Calculated properties

With r²SCAN+rVV10, we obtain for the etch step *GaCl + HCl(g) → *GaCl-Cl + H (on 1 As), where Cl is shared with In (HCl splitting its H-Cl bond; once the site has reacted with 1 HCl) on bare In0.5Ga0.5As(110) (1.46 nm² cell) (remark: the alloy is an ordered stand-in) a ZPE correction to E<sub>ads</sub> (before reaction) of 0.02 eV and a ZPE correction to ΔE<sub>rxn</sub> (product relative to separated reactants) of 0.03 eV. With PBEsol, we obtain for the band of the O-H stretch of weakly hydrogen-bonded OH bonded to Ga (one mode per cell) at the reacting site before the step O-H* + SiH3(NiPr2) → O-SiH3* + HNiPr2 on amorphous InGaZnO<sub>4</sub> slab bearing 6.9 OH per square nanometer of surface (cell covering 1.2 square nanometres) (remark: one small patch, and a learned potential made the glass) a mean bond distance of the stretching bonds of 0.985 Å. Calculations on solute Fe atoms in ZrC (zirconium carbide) (Fm-3m, no. 225) (rich limits from the elemental reference phases or the onset of spontaneous vacancy formation, neglecting secondary compound phases) with r2SCAN (remark: this method missed its lab check; this route is in doubt) yield an equilibrium activation energy for diffusion by the Zr vacancy mechanism, relative to its most stable site (Zr-rich limit) of 9.68 eV and a C-rich equilibrium activation enthalpy of diffusion via V_Zr, with its most stable site as the zero of energy of 8.50 eV. With r2SCAN, we obtain for W diffusing interstitially in Si<sub>2</sub>N<sub>2</sub>O (disilicon dinitride oxide) (Cmc2<sub>1</sub>, no. 36) (path: the lowest for long-range travel along one line, charge +2) (remark: a change of spin could lower the barrier; the supercell may bias an open shell's anisotropy; not checked against measurements) a minimum eigenvalue of ΔP<sub>ij</sub> = P<sub>ij</sub>(saddle) − ⟨P<sub>ij</sub>(ground state)⟩, averaged over orientations, P being the elastic dipole tensor (positive for expansion) of -2.4 eV, a middle principal value of the elastic dipole difference between the transition state and the orientational average of the ground state, positive for expansion of 3.6 eV and a ΔP<sub>max</sub>, largest principal elastic dipole of the transition state after subtracting the orientation-averaged ground-state dipole (positive for dilatation of the crystal) of 7.9 eV. Calculations on an In atom (bonded to 5 O; 3.32 Å from the defect) at an O vacancy holding one H (charge -1; as H on metal; the missing O was bonded to 1 In and 3 Zn; nearest metals Zn at 2.2 Å, Zn at 2.2 Å, Zn at 2.2 Å, In at 2.3 Å and Zn at 2.7 Å) in a-InZnO (In:Zn = 1:1) with r2SCAN (remark: not checked against measurements; a learned potential made the glass; it may ionize in a larger cell; metals trap two of the electrons, and in HSE06 such forms are almost never as stable as charge +1; without the cell's charged background, about 0.2 eV higher per unit of positive charge; with the core hole its sign may differ) yield an initial-state indium 1s core-electron binding energy minus its mean value in the film without defects of 0.23 eV and a defect-induced initial-state shift in the In 1s binding energy of the same atom of 0.09 eV. Calculations on Ir on Al's site in Al (Fm-3m) with optB86b-vdW on r²SCAN geometries (remark: not checked against measurements) yield an E<sub>sol</sub>(Ir) vs. bulk Ir of -1.78 eV. With HSE06 on r²SCAN geometries, we obtain for an O atom (bonded to 3 In; to 3 In and 1 Zn without the defect; 2.54 Å from the defect) at an O vacancy with one H 2.2 Å away (charge -1; as H on metal; the missing O was bonded to 1 In, 1 Ga and 2 Zn; the metals nearest to the vacant site are Zn at 1.4 Å, Ga at 1.5 Å, Zn at 2.0 Å, In at 2.4 Å and Zn at 3.4 Å) in a-InGaZnO (In:Ga:Zn = 4:2:3) (remark: such values missed their lab check; a learned potential made the glass; it may ionize in a larger cell; metals trap two of the electrons, and in HSE06 such forms are almost never as stable as charge +1) a ¹⁷O QCC (C_Q) of 4.13 MHz. Calculations on the gas-phase protolysis SiCl(CH3)3 + CH3C(O)OH → SiCl(CH3)2(OC(CH3)(O)) + CH4 with CCSD(T)//ωB97X-D3(BJ) yield an enthalpy change from reactants to products at 298 K of -101.3 kJ mol⁻¹. Calculations on the band of the Si-N stretch of NH2 bonded to Si (mixed with the rock of NH2 bonded to Si; one mode per cell) at the reacting site after the step N-MoCl4* + NH3 → N-MoCl3(NH2)* + HCl (earlier: MoCl5 binds at N-H and loses Cl as HCl; one surface proton had also moved) on β-Si3N4(0001) with 6.0 NH2 and 6.0 NH per nm² (1.5 nm² cell) with rev-vdW-DF2 (remark: such values missed their lab check in r2SCAN+rVV10; the product may have lower forms) yield a harmonic frequency ω of 876 1/cm. Calculations on hydrogen loss from adsorbed Si<sub>2</sub>H<sub>6</sub> (Si<sub>2</sub>H<sub>6</sub>* → SiH<sub>3</sub>SiH<sub>2</sub>* + H*) on the Si-terminated C54-TiSi<sub>2</sub>(111) slab carrying 10.3 preadsorbed CH<sub>3</sub>/nm² (1.36 nm² of surface per periodic cell) with optB88-vdW//rev-vdW-DF2 (remark: the same calculation in rev-vdW-DF2 missed its lab check on clean surfaces' barriers; the surface itself rearranges; the layer rearranges into a lower form than its reference; an adsorbed state may be short-lived; the layer has a lower arrangement that the search missed; counts from the reactant's rearranged layer; may include a further rebuilding of the surface; the barrier may be too low, as DFT didn't follow the whole path) yield an activation barrier relative to the adsorbed reactant of 2.28 eV. With HSE06 ΔSCF on r²SCAN geometries, we obtain for a S atom occupying an O lattice site adjacent to a Zn atom occupying a Ga lattice site in β-gallium(III) oxide (C2/m, no. 12) (charge +1, on the O site with 3 Ga at 1.84 to 1.94 Å and the Ga site with 6 O at 1.94 to 2.07 Å, atom: S with 1 O at 1.71 Å, 2 Ga at 2.24 to 2.38 Å and 1 Zn at 2.65 Å, part of the defect) (remark: such values missed their lab check, which had only other elements) a ΔE<sub>B</sub>(S 2p) relative to S_O (q = 0) of 2.70 eV. With BEEF-vdW on rev-vdW-DF2 geometries, we obtain for an ordered monolayer of the alcohol C12H26O (R-OH → RO* + ½ H2, R = dodecyl) on clean Ir(111) single-crystal surface (4.49 × 10¹⁴ molecules/cm², 2 per cell) (remark: this kind of calculation missed its lab check; such changes were mostly too negative) a ΔΦ of -1.32 eV.